bare (100)-oriented silicon surface with asymmetric dimers in a primitive (2×2) pattern, surface Si atom (bonded to 3 Si, and to C of the adsorbate; 0.3 Å below the adsorbate-free surface's top heavy atom) beside reacted Si(OEt)4 (split into C6H15O3Si (on Si) and C2H5O (on Si)), adsorption density 0.85 nm⁻² by r2SCAN+rVV10 (remark: other products may be lower) => Si-Si bond length (min) 2.34 Å, largest bond length d(Si–Si) 2.41 Å, surface–adsorbate Si–C bond length 1.95 Å
clean (001) face of TiSi₂ in the C54 structure, surface Si atom (bonded to 2 Si and 4 Ti, and to Si of the adsorbate; 0.1 Å above the adsorbate-free surface's top heavy atom; one of 2 alike) beside reacted SiH2I2 (split into SiH2 (on Si and Ti) and 2 × I (on Ti)), adsorption density 0.64 nm⁻² by r2SCAN+rVV10 (remark: the thin slab distorts; the surface is metastable, as it has a lower form; other products may be lower) => Si-Si bond length (min) 2.59 Å, largest bond length d(Si–Si) 2.62 Å, shortest Si–Ti bond length 2.62 Å, longest Si–Ti bond length 2.87 Å, Si–Si(adsorbate) bond length 2.31 Å